DFT results

Calculations on RbPb2I5 [I4/mcm] (+0.75% biaxial strain in the (110) plane) with PBEsol yield an out-of-plane strain ε_⊥ for the (110) orientation of -0.321 %.
With PBEsol, we obtain for CuYOS [R3m, #160] an effective mass of electrons of 0.31 m_0.
Calculations on Sr2TiNbSe6 [P-3m1, #164] with PBEsol yield an atomic volume of 24.0 Å³ per atom.
Calculations on SnSi2 [Fm-3m, #225] with GFN1-xTB (tight binding) yield an atomic volume of 21.8 Å³ per atom.
With GFN1-xTB (tight binding), we obtain for WMoS4 [P-6m2, #187] (+2% [1-100] uniaxial strain) (remark: doubtful: it relaxed to a cell whose proportions differ from the given one's by over 8%) an atomic volume of 17.5 Å³ per atom.
With r²SCAN, we obtain for NbRuB [P-62m, #189] a DOS near E_F (about ±0.2 eV) of 0.623 states/eV per atom.
With SCAN, we obtain for Cr4CN3 [Pm-3m, #221] (remark: not the ground state) a net spin moment of 1.33 μB per atom.
With PBE+U, we obtain for Ag6MnNi2O6 [C2/c, #15] a cell length a of 12.45 Å, a cell length b of 12.03 Å, a lattice constant c of 6.697 Å and a cell angle beta (conventional cell) of 109.3 °.
With AM05, we obtain for Zn2SSe [P-4m2, #115] a bulk elastic modulus of 68 GPa.
Calculations on Ga2SeS [R3m] with PET-MAD-S 1.6+D3(BJ) (machine-learned potential) yield a heat of formation of -0.76 eV per atom.
With r²SCAN, we obtain for Ti4PtNi3Si4 [Pm, #6] an atomic volume of 13.4 Å³ per atom.
With PET-MAD-S 1.6 (machine-learned potential), we obtain for Sc2InAlN4 [Pmmm] (at 5 GPa) an atomic volume of 10.7 Å³ per atom.